Compound  Space group  Case  Theory  Remark  Formation enthalpy [eV per atom]  observed
ZrHf2CN2  C2  C2 ordered phase  PBE  -  -1.56  -
MgLa2O4  I4/mmm  -  PBEsol  -  -3.17  -
Sn2Cu3V3  P-6m2  -  MACE-MPA-0 (machine-learned potential)  -  0.05  -
CuVSeTe  Pmm2  -  MACE-MPA-0 (machine-learned potential)  doubtful: it includes the strain energy of another functional's geometry  -0.30  -
SiO2  P6222  -  r2SCAN  doubtful: it includes the strain energy of another functional's geometry  -3.05  SiO2 (phase not stated): formation enthalpy = -910.9 kJ/mol (298.15 K, solid)
ReMoSr2O6  Fm-3m  -  PBE  doubtful: it includes the strain energy of another functional's geometry  -2.20  -
InNi2Ag  F-43m  -  PBEsol  -  0.09  -
Ru2TaSn  Fm-3m  -  PBEsol  -  -0.26  -
MoRuCN  P-6m2  -  LAK  doubtful: it includes the strain energy of another functional's geometry  0.33  -
Ti2CaPbO6  I-42m  -  PBE  -  -2.71  -
SnRuSr2O6  P4/mbm  -  PBE  doubtful: it includes the strain energy of another functional's geometry  -1.99  -
SrCaRu2O6  I-42m  -  MACE-MPA-0 (machine-learned potential)  -  -1.92  -
RbBF4  Cmcm  -  SevenNet-0+D3(BJ) (machine-learned potential)  -  -3.01  RbBF4 (Pnma): formation enthalpy = -1880 kJ/mol
NbZr3O8  Pmm2  -  LDA  -  -3.59  -
PtCoAl2  P4/mmm  -  LAK  doubtful: it includes the strain energy of another functional's geometry  -0.74  -
Ni4PtRuSi6  I-42m  -  PBEsol  -  -0.35  -